Simulation summary

Crystal & Method & Remark & Result \\
\hline
PtO$_2$(110) (Pnnm)/MgF$_2$(110) (P4$_2$/mnm) & r2SCAN+rVV10 & - & work of separation W$_{sep}$ 2.10 J m⁻²; d$_{min}$ (film–substrate) 2.01 Å; dipole potential step across the interface 0.29 eV \\
TiB(210) (Pnma)/NdTe(100) (Fm$\bar{3}$m) & r2SCAN+rVV10 & - & work of separation W$_{sep}$ 2.04 J m⁻²; d$_{min}$ (film–substrate) 2.69 Å; junction contact potential 1.24 eV \\
TaN(10$\bar{1}$0) (P$\bar{6}$m2)/Si$_3$Ge(210) (P$\bar{4}$m2) [diamond structure (310)] & r2SCAN+rVV10 & this method failed a lab check: work of separation & work of separation W$_{sep}$ 1.31 J m⁻² \\
SiSe$_2$(110) (Ibam)/Si$_3$Ge(210) (P$\bar{4}$m2) [diamond structure (310)] & r2SCAN+rVV10 & - & work of separation W$_{sep}$ 0.27 J m⁻²; d$_{min}$ (film–substrate) 2.54 Å; dipole potential step across the interface -0.82 eV \\
CoB(110) (Pnma)/Ti$_3$Al(0001) (P6$_3$/mmc) & r2SCAN+rVV10 & - & work of separation W$_{sep}$ 5.16 J m⁻²; d$_{min}$ (film–substrate) 2.16 Å; junction contact potential 0.95 eV \\
AlP(110) (F$\bar{4}$3m)/ZnS(110) (F$\bar{4}$3m) & r2SCAN+rVV10 & - & ideal work of separation 1.89 J m⁻²; closest approach of atoms across the junction 2.31 Å; potential energy step across the interfacial dipole layer 0.12 eV \\
I-42m Cu2WS4(001) on P-3m1 Ag2BaS2(0001) & r2SCAN+rVV10 & - & work of separation W$_{sep}$ 0.50 J m⁻²; d$_{min}$ (film–substrate) 2.60 Å; dipole potential step across the interface -0.24 eV \\
RuAl(110) coating on WC-ended W$_2$C(110) (ζ-Fe2N type) & r2SCAN+rVV10 & - & work of separation W$_{sep}$ 4.45 J m⁻²; work of adhesion W$_{ad}$ (at most 2γ_metal) 4.45 J m⁻²; wetting angle 50 °; interface spacing 1.46 Å \\
NiB(110) (Cmcm)/Y$_2$Ti$_2$O$_7$(110) (Fd$\bar{3}$m) & r2SCAN+rVV10 & this method failed a lab check: work of separation & work of separation W$_{sep}$ 1.27 J m⁻² \\
WSi$_2$(110) (I4/mmm)/BaO$_2$H$_2$(10$\bar{1}$) (P2$_1$/c) & r2SCAN+rVV10 & this method failed a lab check: work of separation & work of separation W$_{sep}$ 1.07 J m⁻² \\
HoAs(100) (Fm$\bar{3}$m)/CuAl$_2$(110) (I4/mcm) & r2SCAN+rVV10 & - & work of separation W$_{sep}$ 1.49 J m⁻²; d$_{min}$ (film–substrate) 2.42 Å; junction contact potential -0.41 eV \\
ZrH$_2$(101) (I4/mmm)/PdGe(011) (Pnma) & r2SCAN+rVV10 & - & work of separation W$_{sep}$ 2.19 J m⁻²; d$_{min}$ (film–substrate) 2.24 Å; junction contact potential -1.04 eV \\
Ti$_5$Si$_3$(10$\bar{1}$1) (P6$_3$/mcm)/ZrSi$_2$(021) (Cmcm) & r2SCAN+rVV10 & - & work of separation W$_{sep}$ 3.08 J m⁻²; d$_{min}$ (film–substrate) 2.30 Å; junction contact potential -1.33 eV \\
MgSiN$_2$(010) (Pna2$_1$)/PdF$_4$(100) (Fdd2) & r2SCAN+rVV10 & - & work of separation W$_{sep}$ 3.09 J m⁻²; d$_{min}$ (film–substrate) 1.58 Å; dipole potential step across the interface -4.44 eV \\
GeO$_2$(100) (P4$_2$/mnm)/BaWO$_4$(101) (I4$_1$/a) & r2SCAN+rVV10 & - & work of separation W$_{sep}$ 0.23 J m⁻²; d$_{min}$ (film–substrate) 2.84 Å; dipole potential step across the interface 0.13 eV \\
Gd$_3$GaO$_6$(110) (Cmc2$_1$)/BiOF(001) (P4/nmm) & r2SCAN+rVV10 & - & work of separation W$_{sep}$ 0.83 J m⁻²; d$_{min}$ (film–substrate) 2.25 Å; dipole potential step across the interface -0.58 eV \\
La(0001) (P6$_3$/mmc)/Ti$_3$Al(0001) (P6$_3$/mmc) & r2SCAN+rVV10 & - & work of separation W$_{sep}$ 2.61 J m⁻²; d$_{min}$ (film–substrate) 2.91 Å; junction contact potential -1.00 eV \\
LaPd$_3$(111) (Pm$\bar{3}$m)/GeSb$_2$Te$_4$(0001) (R$\bar{3}$m) & r2SCAN+rVV10 & this method failed a lab check: work of separation & work of separation W$_{sep}$ 1.22 J m⁻² \\
P63/mmc Ru(10-11) on Pcca BiGaO3(010) & r2SCAN+rVV10 & this method failed a lab check: work of separation & work of separation W$_{sep}$ 0.94 J m⁻² \\
Pnma Nb2C(100) on Cmcm BaCu4S3(010) & r2SCAN+rVV10 & this method failed a lab check: work of separation & work of separation W$_{sep}$ 2.28 J m⁻² \\
P213 FeSi(110) on C2/m SrBi2O4(100) & r2SCAN+rVV10 & - & work of separation W$_{sep}$ 0.61 J m⁻²; d$_{min}$ (film–substrate) 1.81 Å; dipole potential step across the interface 2.99 eV \\
TaO$_2$(100) (P4$_2$/mnm)/HfO$_2$(011) (Pbca) & r2SCAN+rVV10 & this method failed a lab check: work of separation & work of separation W$_{sep}$ 2.01 J m⁻² \\
SrTiO$_3$(100) (Pm$\bar{3}$m)/SrP(10$\bar{1}$0) (P$\bar{6}$2m) & r2SCAN+rVV10 & - & work of separation W$_{sep}$ 1.52 J m⁻²; d$_{min}$ (film–substrate) 2.40 Å; dipole potential step across the interface 0.74 eV \\
AlGaAs$_2$(112) (P$\bar{4}$m2) [zincblende (110)]/Ga$_2$AsP(112) (P$\bar{4}$m2) [zincblende (110)], fit 3 & r2SCAN+rVV10 & - & ideal work of separation 1.88 J m⁻²; closest approach of atoms across the junction 2.37 Å; potential energy step across the interfacial dipole layer -0.06 eV \\
Sb(01$\bar{1}$5) (R$\bar{3}$m)/Mo$_5$Si$_3$(110) (I4/mcm) & r2SCAN+rVV10 & - & work of separation W$_{sep}$ 2.22 J m⁻²; d$_{min}$ (film–substrate) 2.62 Å; junction contact potential -0.33 eV \\
SnO(001) (P4/nmm)/Zn$_2$SnO$_4$(001) (Imma) [spinel (100)] & r2SCAN+rVV10 & - & work of separation W$_{sep}$ 0.56 J m⁻²; d$_{min}$ (film–substrate) 2.63 Å; dipole potential step across the interface -0.57 eV \\
ScRh$_3$(110) (Pm$\bar{3}$m)/PtSi(101) (Pnma) & r2SCAN+rVV10 & - & work of separation W$_{sep}$ 4.20 J m⁻²; d$_{min}$ (film–substrate) 2.23 Å; junction contact potential -0.64 eV \\
B$_6$P(01$\bar{1}$2) (R$\bar{3}$m)/AlP(110) (F$\bar{4}$3m) & r2SCAN+rVV10 & - & work of separation W$_{sep}$ 2.32 J m⁻²; d$_{min}$ (film–substrate) 1.94 Å; dipole potential step across the interface 0.16 eV \\
Ga(010) on LiNbO3(11−20) (lithium niobate structure) & r2SCAN+rVV10 & this method failed a lab check: a work of adhesion's change between two substrates & work of separation W$_{sep}$ 0.77 J m⁻²; work of adhesion W$_{ad}$ (at most 2γ_metal) 0.77 J m⁻²; wetting angle 114 ° \\
Na(110) coating on Al-ended V$_2$AlC(0001) (211 MAX type) & r2SCAN+rVV10 & - & work of separation W$_{sep}$ 1.00 J m⁻²; work of adhesion W$_{ad}$ (at most 2γ_metal) 0.53 J m⁻²; wetting angle 0 °; interface spacing 2.79 Å \\
WC(10$\bar{1}$0) (P$\bar{6}$m2)/Ir$_2$P(100) (Fm$\bar{3}$m) & r2SCAN+rVV10 & - & work of separation W$_{sep}$ 6.56 J m⁻²; d$_{min}$ (film–substrate) 2.11 Å; junction contact potential 0.52 eV \\
BaNbO$_3$(110) (Pm$\bar{3}$m)/W(110) (Pm$\bar{3}$n) & r2SCAN+rVV10 & - & work of separation W$_{sep}$ 2.27 J m⁻²; d$_{min}$ (film–substrate) 1.97 Å; junction contact potential -1.72 eV \\